DFT results

the reaction of the OH⁻ anion with Ga(OH)2(H2O)–PH2 (model compound for GaP) that cleaves the Ga–P linkage in water (6 further explicit waters, etchant at 1 mol/L, hydrolysis) was studied in PBE0-D3(BJ)/SMD//B3LYP-D4 (remark: this method missed its lab check; includes the metal's uptake of water; the metal may hold too few waters), where its Gibbs energy of the reactant complex relative to the separated reactants (25 °C) equals -62.1 kJ/mol, its Gibbs energy of the first transition state relative to the separated reactants (Ga-P breaks, 25 °C) equals 22.5 kJ/mol, its Gibbs energy of the intermediate relative to the separated reactants (with the bond broken and no new group other than water on the metal, 25 °C) equals 13.0 kJ/mol and its Gibbs energy of the product complex relative to the separated reactants (25 °C) equals -56.3 kJ/mol.

Within PBEsol, the band of the Si-H stretch of SiH bonded to three Si (one mode per cell) at the reacting site after the step GeH4(g) → GeH3* + H* (at neighbouring atoms of two dimers in one row (bare Si and bare Ge)) on bare silicon (001) surface with a 2×1 reconstruction (2.4 nm² cell) (remark: the product may have lower forms) is found to have a mean length of the stretching bonds of 1.510 Å.